Calculated properties

formula & space group & system & theory & remark & result \\
\hline
one calcium atom on an unsupported 1T-HfSe$_{2}$ monolayer with two selenium vacancies, one on each side, at the closest possible distance & - & - & r2SCAN+rVV10 & this method missed its lab check; the empty opening is metastable & E$_{b}$ at the lowest-energy site, relative to the free atom (positive = bound) 3.14 eV; relative energy of the deepest site (zero: Ca atom in its bulk) -0.90 eV; ΔE$_{min}$ (ref. adatom on pristine sheet) 0.32 eV \\
one Pb adatom on unsupported monolayer 1H-MoS$_{2}$ with both S sites of one vertical column occupied by O & - & - & rev-vdW-DF2 on r2SCAN+rVV10 geometries & the same calculation in r2SCAN+rVV10 missed its lab check & E$_{b}$ at the lowest-energy site, relative to the free atom (positive = bound) 1.36 eV; ΔE$_{TS}$ for atom permeation, referenced to the gas-phase atom 5.53 eV; ΔE$_{min}$ (ref. adatom on pristine sheet) -0.20 eV; saddle-point energy for permeation through the sheet, relative to an adatom on the pristine sheet 6.69 eV \\
Nb (columbium) & #229 & H-O interstitial pair, 108-site supercell, pair separation 4.08 Å, 1 common host neighbor, H coordinated by 4 Nb and O by 6 Nb & RPBE on rescaled r2SCAN geometries & not checked against measurements & binding energy (positive for attraction) 0.053 eV \\
Cu & Fm-3m & Mn-Si pair (Mn on Cu's site and Si on Cu's site), 108-site supercell & RPBE on rescaled r2SCAN geometries & the same calculation in r2SCAN missed its lab check on indium's pairs in Cu and Ag & binding energy of the lowest-energy configuration found (positive = attractive) 0.042 eV \\
Re adatom on free-standing O-doped 1H-WSe$_{2}$ monolayer (one upper-face Se replaced by O) & - & - & HSE06+rVV10 on r2SCAN+rVV10 geometries & the same calculation in r2SCAN+rVV10 missed its lab check; a lower state that displaces an atom of the sheet isn't counted & E$_{b}$ at the lowest-energy site, relative to the free atom (positive = bound) 2.38 eV; ΔE$_{min}$ (ref. adatom on pristine sheet) -1.83 eV \\
Mo (molybdenum) & #229 & W_Mo + H_i defect complex, 108-site cell, d$_{pair}$ = 3.62 Å, 1 host neighbor in common, CN(H–Mo) = 4 & RPBE on rescaled r2SCAN geometries & not checked against measurements & binding energy (positive for attraction) -0.001 eV \\
Re adatom on free-standing O-doped 1H-TaS$_{2}$ monolayer (one upper-face S replaced by O) & - & - & rev-vdW-DF2 & the same calculation in r2SCAN+rVV10 missed its lab check & E$_{b}$ at the lowest-energy site, relative to the free atom (positive = bound) 6.81 eV; ΔE$_{TS}$ for atom permeation, referenced to the gas-phase atom -3.24 eV; relative energy of the deepest site (zero: Re atom in its bulk) 1.28 eV; relative energy of the pass-through transition state (zero: Re atom in its bulk) 4.84 eV; ΔE$_{min}$ (ref. adatom on pristine sheet) -0.58 eV; saddle-point energy for permeation through the sheet, relative to an adatom on the pristine sheet 2.99 eV \\
Ru (elemental ruthenium) & #194 & interstitial-substitutional O-P pair (P on the Ru site), 96-site supercell, pair distance 3.31 Å, no shared host neighbors, O coordinated to 4 Ru & PBEsol on rescaled r2SCAN geometries & not checked against measurements & binding energy (positive for attraction) 0.024 eV \\
single Au adatom on a free-standing pristine 1T-HfSe$_{2}$ monolayer & - & - & HSE06+rVV10 on r2SCAN+rVV10 geometries & the same calculation in r2SCAN+rVV10 missed its lab check; may not be converged & E$_{b}$ at the lowest-energy site, relative to the free atom (positive = bound) 1.43 eV \\
CuAl$_{2}$ (copper dialuminide) & #140 & Mn_Cu + N_i defect complex, theta phase, supercell of 96 atoms when defect-free & RPBE on rescaled r2SCAN geometries & not checked against measurements; the functionals find different magnetic states; may not be converged with the k-mesh & binding energy of the lowest-energy configuration found (positive = attractive) 0.040 eV \\
single V atom on free-standing monolayer 1H-WS$_{2}$ with one S of the top layer substituted by O & - & - & rev-vdW-DF2 on r2SCAN+rVV10 geometries & the same calculation in r2SCAN+rVV10 missed its lab check & E$_{b}$ at the lowest-energy site, relative to the free atom (positive = bound) 2.32 eV; ΔE$_{TS}$ for atom permeation, referenced to the gas-phase atom 0.75 eV; ΔE$_{min}$ (ref. adatom on pristine sheet) -0.12 eV; saddle-point energy for permeation through the sheet, relative to an adatom on the pristine sheet 2.96 eV \\
one V atom on free-standing monolayer 1T-SnS2 with one S vacancy in the upper face & - & - & HSE06+rVV10 on r2SCAN+rVV10 geometries & the same calculation in r2SCAN+rVV10 missed its lab check; a lower state that displaces an atom of the sheet isn't counted & E$_{b}$ at the lowest-energy site, relative to the free atom (positive = bound) 5.45 eV; ΔE$_{min}$ (ref. adatom on pristine sheet) -1.41 eV \\
Re adatom on free-standing O-doped 1H-WS$_{2}$ monolayer (one upper-face S replaced by O) & - & - & HSE06+rVV10 on r2SCAN+rVV10 geometries & the same calculation in r2SCAN+rVV10 missed its lab check; a lower state that displaces an atom of the sheet isn't counted & E$_{b}$ at the lowest-energy site, relative to the free atom (positive = bound) 2.17 eV; ΔE$_{min}$ (ref. adatom on pristine sheet) -1.34 eV \\
one H atom on free-standing graphene with a divacancy & - & - & RPBE-D3(0) on r2SCAN+rVV10 geometries & barely checked against measurements & binding energy E$_{b}$ at the lowest-energy site (with respect to the isolated atom, positive for binding) 2.03 eV \\
RuAl (ruthenium monoaluminide) & #221 & Ti_Al + H_i defect complex, CsCl structure type, 108-site supercell model, r = 3.47 Å, 1 common host neighbor, H next to 2 Ru and 2 Al & r²SCAN & not checked against measurements & binding energy (positive for attraction) 0.003 eV \\
NiSi (nickel monosilicide) & #62 & pair of off-center substitutional N atoms on Ni sites, MnP type structure, 96-site supercell, 5.44 Å apart, on lattice sites 4.08 Å apart, sharing no host neighbours, each N beside 3 Si and 1 Ni & r²SCAN & not checked against measurements; may include binding to the vacancy beside N; the interaction reaches far, so further shells and periodic images may matter & binding energy (positive for attraction) 0.099 eV \\